Simulation summary

Q: What does r2SCAN+rVV10 give for Y3AgZn2 (space group P4/mmm)?
A: The density of states within about 0.4 eV of the Fermi level is 0.722 states/eV per atom.

Task: estimate the r²SCAN result for ordered Mg0.5Cd0.5S (space group R3m).
Answer: lattice constant a 4.081 Å and lattice constant c 40.00 Å

Task: estimate the GGA-PBEsol result for Ca2MgRh3 (space group P63/mmc).
Answer: elastic constant C33 158.9 GPa, elastic constant C44 16.39 GPa, Poisson's ratio (Hill average) 0.364, longitudinal speed of sound in a polycrystal 4.725 km/s, transverse speed of sound in a polycrystal 2.187 km/s and elastic Debye temperature 279.1 K

Task: estimate the SevenNet-0 (machine-learned potential) result for Zr substituting for Hg in Cu2HgSnTe4 (space group I-42m) (1 in 4).
Answer: substitution energy -0.57 eV